Calculated properties

R3c BiFeO3(11-20) on Fm-3m K2Te(110) was studied in r2SCAN+rVV10, where its ideal work of separation equals 0.86 J m-2 and its interface dipole potential equals 0.42 eV.
Within r2SCAN, C on N's site next to a vacancy of N in h-BN [P63/mmc] (remark: C_N–v_N(0) is lower with its parts further apart; C_N–v_N(-1) is lower with its parts further apart) is found to have a (0/-1) level relative to the valence band maximum of 3.74 eV.
cubic Mn$_{3}$Cr$_{4}$CmO$_{12}$ [Im$\bar{3}$] (at 600 kelvin) was studied in r2SCAN+U, where its phonon frequency at 50% of cumulative κ$_{lat}$ (grain size 100 nm) equals 111 1/cm and its phonon frequency at 90% of cumulative κ$_{lat}$ (grain size 100 nm) equals 379 1/cm.
tetragonal NiCo$_{2}$Fe$_{2}$ [I4/mmm] was studied in r2SCAN with spin–orbit coupling, where its orbital moment of Fe for c-axis magnetisation equals 0.055 μ_B and its orbital magnetic moment of iron with spins along the b axis equals 0.051 μ_B.
Within r2SCAN, orthorhombic PtNiCoNb [Pmmm] is found to have an EFG asymmetry parameter η at the Co site of 0.06.
Within r2SCAN with HSE06 band edges, a niobium substitutional on zirconium (NbZr) in monoclinic ZrF$_{4}$ [P2$_{1}$/c] (growth conditions most conducive to defect formation) is found to have an energy of formation for net charge +1 with the electron chemical potential at the VBM of -5.28 eV, an energy of formation for net charge 0 with the electron chemical potential at the VBM of 0.13 eV and an energy of formation for net charge -1 with the electron chemical potential at the VBM of 7.18 eV.
monoclinic NiFe$_{3}$ [P2/m] was studied in r2SCAN with spin–orbit coupling, where its Ni orbital moment for magnetization along [1 0 −0.07] equals 0.065 μ_B.
Within r2SCAN with spin–orbit coupling, TaCoIrCu [F-43m] is found to have an orbital moment of Ir for c-axis magnetisation of 0.041 μ_B and an orbital moment μ$_{L}$ of Ir for spins parallel to the a axis of 0.036 μ_B.
La8O8Te3Se [P4/mmm] was studied in r2SCAN, where its polaron mass for holes equals 2.1 m_0.
Within r2SCAN+rVV10 with HSE06 band edges, a tungsten substitutional on vanadium (W$_\text{V}$) in alphaII-VO$_{5}$P (growth conditions most conducive to defect formation) (remark: further charges may be stable) is found to have a midgap formation energy of -0.43 eV.
the cubic ZnGa$_{2}$O$_{4}$(110)/orthorhombic GdScO$_{3}$(001) interface was studied in r2SCAN+rVV10, where its interface dipole potential equals 1.49 eV.
hexagonal Au$_{6}$SrBa$_{2}$ [P6/mmm] was studied in r2SCAN, where its EFG tensor eigenvalue V$_{zz}$ for Au equals 26.8 ×10²¹ V/m², its EFG asymmetry parameter η at the Au site equals 0.12, its absolute value of eQV_zz/h at the gold nucleus equals 355 MHz and its highest Au NQR frequency equals 178 MHz.